Simulation summary

Compound & System & Theory & Remark & E_seg,min (from a substitutional site in bulk RhAl, negative if bound) [eV] \\
\hline
Ag substituting for Al at the Σ3 (111)[1-10] symmetric tilt grain boundary in CsCl-type RhAl & one solute atom per 0.61 nm² & RPBE & not checked against measurements & -0.44 \\